Computed values

Within r2SCAN, Mn2Ge2STe3 (R3m) (remark: not the ground state) is found to have a largest local spin magnetic moment μ_spin of 4.568 μB.